Compound  Symmetry  System  Method  Result
O4 Si1 Ti1  Cmmm, orthorhombic  +0.75% biaxial strain parallel to (001)  PET-MAD-S 1.6+D3(BJ) (machine-learned potential)  volume 9.1 Å³/atom
CuFeCl4  -  sheet, -0.5% biaxial strain in its plane  GGA-PBE  work function 6.32 eV